Computed values

With r2SCAN meta-GGA, we obtain for fluorine at an interfacial interstitial position in the PtSi(110)/Si(111) contact (at a coverage of 1.3 × 10¹⁴ atoms cm⁻²) (remark: another sort of site lies lower; a nearly equal site gives another shift; an idealized interface; this method failed its lab check) a segregation energy (from the interior of Si) of -1.72 eV, a segregation energy (from the interior of PtSi) of -2.68 eV, a partition energy (inside PtSi less inside Si) of 0.96 eV and a shift of the electron barrier (doped less clean) of 0.02 eV. With r²SCAN+rVV10, we obtain for I-42m Zr3GeO8(001) on Im-3m Ta(100) (remark: an idealized interface; this method failed its lab check) an inverse interface capacitance with relaxed ions of -0.4 m²/F and an added equivalent oxide thickness with relaxed ions of -0.1 Å. With r²SCAN with HSE06 band edges, we obtain for LaTe on 6H-SiC(0001) (remark: this method failed its lab check) an electron barrier of 1.05 eV and a hole barrier of 1.86 eV. With r²SCAN+rVV10, we obtain for I41md TaP(103) on P4/nmm PrSF(001) a shortest distance across of 2.19 Å and an interface dipole of 0.15 eV.